When (2,4-dimethylpentadienyl)(ethylcyclopentadienyl)ruthenium adsorbed on a full inhibitor layer of bis(dimethylamino)dimethylsilane (bound by SiMe2(NMe2)2 + H* → SiC4H12N* + C2H7N; 2.1 per nm²) on a-SiO2 with a surface OH coverage of 4.1 per nm² (surface cell area 1.45 nm²) is calculated with r²SCAN+rVV10 (remark: not checked against measurements; one patch of a glass that a learned potential made; the slab has a lower form), the molecular ΔE_ads (negative for binding) is -0.81 eV.

We ran r²SCAN+rVV10 on tetrakis(tert-butoxo)hafnium adsorbed on a full inhibitor layer of butanal (bound by butanal → C4H7O* + ½ H2; 3.8 per nm²) on Ru(0001) (clean surface) (surface cell area 1.57 nm²) (remark: not checked against measurements) and found that its molecular ΔE_ads (negative for binding) is -1.11 eV.

We ran ωB97M-V//r²SCAN+rVV10 on dicarbonyl(methylcyclopentadienyl)(nitrosyl)molybdenum adsorbed on a full inhibitor layer of acetic acid (bound by AcOH + NH2* → C2H3O2* + NH3; 4.3 per nm²), less one molecule per cell, on amorphous Si3N4 film surface with NH2 and NH site densities of 4.3 and 4.3 nm⁻², respectively (surface cell area 1.16 nm²) (remark: not checked against measurements; one patch of a glass that a learned potential made; the slab has a lower form) and found that its molecular ΔE_ads (negative for binding) is -0.97 eV.

When tetrakis(dimethylamido)hafnium adsorbed on a full inhibitor layer of 1-hexyne (bound by BuCCH → C6H9* + ½ H2; 5.4 per nm²), less one molecule per cell, on W(110) (clean surface) (surface cell area 1.48 nm²) is calculated with rev-vdW-DF2//r²SCAN+rVV10 (remark: not checked against measurements), the molecular ΔE_ads (negative for binding) is -0.48 eV.